YMgGa3 (I-4m2) was studied in r2SCAN, where its plasma frequency equals 4.87 eV, its rms Fermi velocity equals 6.19 ×10⁵ m/s, its resistivity times mean free path equals 13.6 ×10⁻¹⁶ Ω m², its lowest plasma frequency equals 4.33 eV, its highest plasma frequency equals 5.82 eV and its resistivity times mean free path along best axis equals 9.14 ×10⁻¹⁶ Ω m².

Within r2SCAN, ZnRh<sub>6</sub>Cr<sub>5</sub> (Immm, orthorhombic) is found to have a resistivity times mean free path along worst axis of 15.6 ×10⁻¹⁶ Ω m².

Within r2SCAN, SnIr<sub>2</sub>LaP (P4/nmm, tetragonal) is found to have a reflectance (450 nm) of 43 %, a reflectance (550 nm) of 41 %, a reflectance (633 nm) of 43 % and a reflectance (650 nm) of 43 %.

Within r2SCAN, Ga<sub>3</sub>RhSc<sub>3</sub>Si<sub>2</sub> (P-62m, hexagonal) is found to have a formation energy of -0.8 eV/atom.